Simulation summary

According to HSE06+D3, GeSi11C12 [Pm, monoclinic] has a net moment of 0.00 μB per atom.

According to DFT (r2SCAN), ScHf5Pd16Si7 [I4mm, tetragonal] has a net moment of 0.00 μB per atom.

At the r²SCAN+U level, KNaBaCu4O8 [P21/m] shows a net moment of 0.00 μB per atom.

According to DFT (r2SCAN), InZr2N3 [R-3m, rhombohedral] has a net moment of 0.00 μB per atom.

At the DFT (r2SCAN) level, Hf6O [R-3] shows a net moment of 0.00 μB per atom.

According to DFT (r2SCAN), La2CdAs4 [Pm, monoclinic] has a net moment of 0.00 μB per atom.

According to r²SCAN+D4, Mo7S13 [Pmn2_1, orthorhombic] has a net moment of 0.00 μB per atom.

At the DFT (r2SCAN) level, Ce4PdO9 [Fmmm] shows a net moment of 0.00 μB per atom.

At the hybrid DFT (HSE06) level, ordered PbHf0.25Ti0.75O3 [R3m, rhombohedral] shows a net moment of 0.00 μB per atom.

According to DFT (r2SCAN), Mo6TlB6 [P-4m2, tetragonal] has a net moment of 0.00 μB per atom.

According to r²SCAN+rVV10, HgSn3SbAs [P2_1/m, monoclinic] has a net moment of 0.00 μB per atom.

At the r²SCAN+rVV10 level, LiBi3O8 [Cmmm, orthorhombic] shows a net moment of 0.00 μB per atom.

According to DFT (r2SCAN), HfSn3O8 [P2/c, monoclinic] has a net moment of 0.00 μB per atom.

According to r²SCAN+rVV10, rock-salt PbSe [Fm-3m] has a net moment of 0.00 μB per atom.

According to r²SCANh, ordered Ba0.5Sr0.5SnS2 [Pc, monoclinic] has a net moment of 0.00 μB per atom.

At the r²SCAN+rVV10 level, Ag11Cu4Ta4SbTe20 [P-4, tetragonal] shows a net moment of 0.00 μB per atom.

At the r²SCAN+rVV10 level, Cs5La6CuSe12 [P321, trigonal] shows a net moment of 0.00 μB per atom.

According to r²SCAN+rVV10, CaSnSe2 [I4_1/amd, tetragonal] has a net moment of 0.00 μB per atom.

According to r²SCAN+U, Sr8MgV3O16 [C2/m, monoclinic] has a net moment of 0.00 μB per atom.

According to hybrid DFT (HSE06), Mg9Ni6Ga4O21 [Cm, monoclinic] has a net moment of 0.00 μB per atom.

According to DFT (r2SCAN), HoAgO2 [P6_3/mmc, hexagonal] (remark: 4f moments left out) has a net moment of 0.00 μB per atom.

According to rev-vdW-DF2, monoclinic LaS2 has a net moment of 0.00 μB per atom.

At the DFT (r2SCAN) level, CaB5C2N2H3 [Cmc2_1, orthorhombic] shows a net moment of 0.00 μB per atom.

At the r²SCAN+rVV10 level, Sr2AlHF6 [Pnma, orthorhombic] shows a net moment of 0.00 μB per atom.

According to DFT (r2SCAN), Ca3Ga3Ge2SbO14 [P321, trigonal] has a net moment of 0.00 μB per atom.

At the DFT (r2SCAN) level, Ta6SnC5 [P-3m1, trigonal] shows a net moment of 0.00 μB per atom.

According to DFT (r2SCAN), Mn3Rh4Pd2Ga2Ge [P2_1/m, monoclinic] has a net moment of 1.11 μB per atom.

At the r²SCANh level, ordered Hg0.0625Zn0.9375SiN2 [P1, triclinic] shows a net moment of 0.00 μB per atom.

According to DFT (r2SCAN), PrB6 [Pm-3m] (remark: 4f moments left out) has a net moment of 0.00 μB per atom.

According to r²SCAN+rVV10, Na6O(SO4)2 [Fm-3m, cubic] has a net moment of 0.00 μB per atom.

At the DFT (r2SCAN) level, BaSrAlNbO6 [F-43m] shows a net moment of 0.00 μB per atom.

According to DFT (PBEsol), Ti2GaAl4Si [Cmmm, orthorhombic] has a net moment of 0.00 μB per atom.